Simulation summary

- Y2ScGaAlN5 (space group Cm): LAK (remark: doubtful: it includes the strain energy of another functional's geometry) formation energy per atom -1.27 eV atom⁻¹
- Nb3W2Mo (space group P3m1), (11-20)-oriented surface, 9.1 Å film: LDA near-Fermi-level density of states (DOS, window half-width ≈ 0.2 eV) 0.886 states/eV per atom